Computed values

According to ωB97X-D3(BJ), gaseous AsCl2(hmds)⁺ (doublet, cation of: (bis(trimethylsilyl)amino)dichloroarsine) has a distance from the As centre to the nearest ligand Cl atom of 2.135 angstrom, a longest As–Cl distance from the central atom to a ligand of 2.152 angstrom, an As–N distance of 1.887 angstrom, a Cl-As-Cl bond angle of 99 degrees, a smallest Cl–As–N bond angle of 93 degrees and a θ<sub>max</sub>(Cl–As–N) of 103 degrees.